Calculations on CdSeS (P2_13) with r2SCAN+rVV10 yield a net moment of 0.00 μB per atom.
With r2SCAN+U, we obtain for YBi11W4Te4O42 (P1) (remark: the crystal is unstable) an energy to give off O2 of 0.88 eV per molecule.
Calculations on CuMg4O5 (C2/m) with r2SCAN+U yield a largest atomic moment of 0.69 μB, a magnetisation of 0.00 T and a lead of parallel spins over the best other order of -1 meV per magnetic atom.
With r2SCAN+rVV10, we obtain for Li8PbHg4Sn3Te16 (P-4m2) an energy of formation of -0.53 eV per atom.
Calculations on MgCdS2 (Pna21) with HSE06 yield a calculated least direct gap of 3.34 eV and a calculated band gap with spin-orbit coupling of 3.31 eV.
Calculations on Sr8Pd (Fm-3m) with PBEsol, Reuss's bound at 300 K yield a Reuss bulk modulus at 300 K by PBEsol of 13.6 GPa.
Calculations on Mg24HgZn7O32 (P4/mmm) with r2SCAN yield a net moment of 0.00 μB per atom.
With r2SCAN+U, at the ground state's structure, we obtain for SrYAl3O7 (Cmm2) (site: Sr) an estimated depth of Ce³⁺'s 5d level below the conduction band of 0.68 eV.